Computed values

[HSE06 hybrid DFT] HfZrCuSi4 (Cmcm), (001) surface, 3.7 Å film: calculated band gap = 0.00 eV
[HSE06 hybrid DFT] nickel gallium phosphide (Ni2GaP), slab model of the (010) surface, ~8 Å thick, indexed on the ordered crystal's axes, outermost P replaced by Sb: calculated band gap = 0.00 eV
[r2SCAN+rVV10] CoAl6Ge2 (P-62m): calculated band gap = 0.00 eV
[HSE06 hybrid DFT] zirconium tantalum platinum germanide (Zr3TaPt2Ge4) (Cm, no. 8): calculated band gap = 0.00 eV
[HSE06 hybrid DFT] intermetallic BaZn3Ga (I4mm, no. 107): calculated band gap = 0.00 eV
[HISS] Ga5InSSe5 (Cm, no. 8), free-standing 2D crystal, 2 ML: calculated band gap = 2.75 eV
[DFT (PBEsol)] GaO4Sb (C2/m, no. 12): calculated band gap = 1.31 eV
[HISS] scandium iridium oxide (ScIrO4) (P2_1/c, no. 14) (remark: doubtful): calculated band gap = 0.22 eV
[HSE06 hybrid DFT] intermetallic Mg4PdBi, slab model of the (001) surface, ~10 Å thick, indexed on the ordered crystal's axes, outermost Mg replaced by In: calculated band gap = 0.00 eV
[WC] TiRuRhAl (F-43m), (110) surface, 4.3 Å film: calculated band gap = 0.00 eV
[vdW-DF3-opt2] intermetallic ZrRhCuIn, slab model of the (110) surface, thickness t ≈ 9 Å: calculated band gap = 0.00 eV
[HISS] In4P2AsSb (P3m1), (11-20) surface, 4.3 Å film: calculated band gap = 2.57 eV